Calculated properties

According to SevenNet-0 (machine-learned potential), a (001) slab of MgK2H4 [I4/mmm] (6.7 Å thin film) has a surface energy of 0.12 J/m2.